DFT results

We ran DFT (PBEsol) on ScPt7 [Fm-3m, #225] and found that its density of states N(E) averaged over approximately E_F ± 0.4 eV is 0.939 states/eV per atom.

We ran r²SCAN+D3(BJ)-ATM on a (100) slab of Rb2TiCl4Br2 [I4/mmm, #139] (14.3-Å-thick slab) and found that its calculated electronic band gap is 2.09 eV.

When a neutral Si-on-Ge antisite defect (SiGe) (next to 2 Ge and 2 Sn) in SnGe2Si4 [Imm2, #44] (calculated in a cell of 28 atoms) is calculated with hybrid DFT (HSE06), the calculated maximum gap around the Fermi energy is 0.643 eV and the calculated gap between the highest occupied and lowest unoccupied levels is 0.643 eV.

We ran DFT (r2SCAN) on a neutral Ge vacancy in Yb4Os7Ge6 [Im-3m] (34-atom cell, from the pure elements) (remark: doubtful) and found that its defect formation energy is 3.18 eV.

We ran DFT (r2SCAN) on a neutral Sc-on-Zn antisite defect (ScZn) in ScPtZn [P31m, #157] (calculated in a cell of 27 atoms) and found that its average nearest-neighbor outward relaxation at the defect site is 0.012 Å and its maximum host-atom displacement is 0.195 Å.

We ran DFT (r2SCAN) on V substituting for Ti in Ti4CrGa3 [I4/mmm] (1 in 16) and found that its density of states N(E) averaged over approximately E_F ± 0.4 eV is 0.669 states/eV per atom.

We ran rVV10 on a two-dimensional crystal of vanadium oxydibromide [Immm, #71] (layer count 3) and found that its density of states N(E) averaged over approximately E_F ± 0.2 eV is 0.376 states/eV per atom, its near-E_F spin polarization is 99.99 % and its maximum spin magnetic moment on a single atom is 0.854 μ_B.

When a Cd atom occupying a Nb lattice site (CdNb) (4-fold site) in Nb3Si2 [P4/mbm, #127] (1 in every 18 substituted) is calculated with DFT (PBEsol), the ΔE_sub is 1.33 eV.

We ran hybrid DFT (HSE06) on Zr3AlC2 MAX phase [P63/mmc] and found that its density of states N(E) averaged over approximately E_F ± 0.4 eV is 0.219 states/eV per atom.

When LaCu4AsP2 [P4/nmm, #129] is calculated with DFT (r2SCAN), the density of states N(E) averaged over approximately E_F ± 0.4 eV is 0.168 states/eV per atom.

We ran DFT (r2SCAN) on a neutral missing F atom (Va_F) in HfVF6 [Fm-3m, #225] (vs. pure elements, 32 atoms/cell) and found that its defect formation energy is 6.69 eV.

When a Ga atom occupying a Mg lattice site (GaMg) (site 2 of 2) in Mg2SnSiAs4 [I-4, #82] (1 in every 10 substituted) is calculated with DFT (r2SCAN), the calculated maximum gap around the Fermi energy is 1.339 eV and the calculated gap between the highest occupied and lowest unoccupied levels is 0.000 eV.

When the (101) surface of PtIn2 [I4/mcm] (8.5 Å film) is calculated with DFT (r2SCAN), the ⟨d_NN⟩ is 2.742 Å, the film thickness t from the outermost nuclear positions is 7.230 Å and the shortest interatomic distance is 2.702 Å.

We ran DFT (PBEsol) on Mg7ZnSeTe7 [Pmm2] and found that its formation energy from the elements is -0.80 eV/atom.

When a neutral missing N atom (VN) (site 1 of 4) in GaAl7N4P4 [Cm, #8] (calculated in a cell of 48 atoms) is calculated with DFT (r2SCAN), the average nearest-neighbor outward relaxation at the defect site is 0.028 Å and the maximum host-atom displacement is 0.452 Å.

When a (11-20) slab of ordered Mg0.8Cd0.2Te [R3m, #160] (4.6-Å-thick slab) is calculated with vdW-DF-C09, the calculated direct band gap is 2.928 eV.

We ran r²SCAN+SOC on a neutral missing Sn atom (VSn) in La6SnSb [P4/mmm, #123] (vs. pure elements, 32 atoms/cell) (remark: doubtful: it includes the strain energy of another functional's geometry) and found that its defect formation energy is 3.74 eV.

We ran r²SCAN+rVV10 on NbWIrO9 [P3, #143] and found that its density of states N(E) averaged over approximately E_F ± 0.4 eV is 0.326 states/eV per atom.

When the (11-20) surface of YTaN2 [P63/mmc] (7.9 Å film) is calculated with DFT (r2SCAN), the ⟨d_NN⟩ is 2.147 Å, the film thickness t from the outermost nuclear positions is 6.859 Å and the shortest interatomic distance is 1.969 Å.

We ran HSE12 on Cu2HgSnSe3S [Cm] (remark: doubtful: it includes the strain energy of another functional's geometry) and found that its mixing enthalpy with respect to I-42m Cu2HgSnSe4 and I-42m Cu2HgSnS4 is 2.551 meV/atom.

We ran DFT (r2SCAN) on a Cl atom occupying a S lattice site (ClS) (3-fold site) in marrite (AgPbAsS3) (1 in every 12 substituted) and found that its a is 6.363 Å, its b lattice parameter is 12.14 Å, its c lattice constant is 7.526 Å, its avg. dopant–NN distance (3 neighbors) is 2.786 Å and its change in cell volume per atom is 2.155 %.

We ran PET-OMAD-S (machine-learned potential) on Ta3TiVC5 [I4mm] and found that its K_0 is 289 GPa.

When Cs4KCuO2Te [P4/mmm] is calculated with hybrid DFT (HSE06), the mean atomic volume is 36.5 Å3/atom.

We ran DFT (r2SCAN) on BaSr3Sn2O8 [Cm, #8] and found that its formation energy from the elements is -2.66 eV/atom.

When ScHfSb [P4/nmm] is calculated with vdW-DF2, the density of states N(E) averaged over approximately E_F ± 0.4 eV is 0.883 states/eV per atom.

When a (11-20) slab of CdGa4Sb4S [R3m, #160] (8.6-Å-thick slab) is calculated with MS0, the IP is 4.88 eV.

When a film with its surfaces parallel to the (100) planes of SrMg2PtGa (roughly 9 Å in thickness, outermost Ga sites occupied by In) is calculated with DFT (PBEsol), the ⟨d_NN⟩ is 2.698 Å, the height difference Δz between the highest and lowest atoms is 7.290 Å and the distance from a substituted site to the nearest host atom in the film is 2.612 Å.

When Hf5SSe8Te [Cm, #8] is calculated with PET-MAD-S 1.6+D3(BJ) (machine-learned potential), the K_0 is 31 GPa.

When a (11-20) slab of BaSbAsO6 [P312, #149] (10.3-Å-thick slab) is calculated with DFT (r2SCAN), the calculated direct band gap is 3.150 eV.

When Na2LiRhH6 [P-3m1] is calculated with DFT (r2SCAN), the a is 5.184 Å and the c lattice constant is 4.952 Å.

When a (001) slab of Ir2Ni [I4/mmm, #139] (21.6-Å-thick slab) is calculated with DFT (r2SCAN), the vacuum work function is 5.69 eV.

When chromium monogermanide [P6/mmm, #191] is calculated with DFT-LDA (remark: doubtful: it includes the strain energy of another functional's geometry), the formation energy from the elements is -0.04 eV/atom.